Simulation summary

Q: What does RPBE on r2SCAN geometries give for Sn migration by the vacancy mechanism in Ta2AlC (P63/mmc) (on Al's site, paired with a vacancy of Al) (remark: the same calculation in r2SCAN missed its lab check)?
A: The extrinsic diffusion activation energy (fixed vacancy concentration) is 0.36 eV.